First-principles data

Crystal, Symmetry, Method, Remark, Result
Zn2CoTa2O8, "C2/c, #15", Boltzmann equation in r²SCAN, without scattering by spins, ratio of the best direction's lattice thermal conductivity to the worst's at 300 K by the Boltzmann equation in r2SCAN 1.58; lattice thermal conductivity in its worst direction at 300 K by the Boltzmann equation in r2SCAN 3.25 W/(m K); mean lattice thermal conductivity at 300 K by the Boltzmann equation in r2SCAN 3.94 W/(m K)
CrGeO4, "I41md, #109", Boltzmann equation in r²SCAN, without scattering by electrons or spins, ratio of the best direction's lattice thermal conductivity to the worst's at 300 K by the Boltzmann equation in r2SCAN 1.30; lattice thermal conductivity in its worst direction at 300 K by the Boltzmann equation in r2SCAN 24.70 W/(m K); mean lattice thermal conductivity in r2SCAN at 300 K 27.2 W/(m K)